DFT results

crystal & case & theory & remark & core-level Pt 4f7/2 binding energy (from the Fermi level, calibrated to one measured line) [eV] & core-level Pt 4f7/2 binding-energy shift (relative to the substrate's own line) [eV] \\
\hline
uncovered (111) face of platinum & surface Pt atom (bonded to 9 Pt, and to Si of the adsorbate; 0.2 Å above the adsorbate-free surface's top heavy atom) beside the adsorbed product of the step SiCl4 → SiCl3* + Cl*, areal coverage of 0.94 per square nanometer & RPBE ΔSCF on r²SCAN+rVV10 geometries & its lab check passed, but had no case like this; the program warned about the relaxation's electronic state; the product may have lower forms & 71.70 & 0.64 \\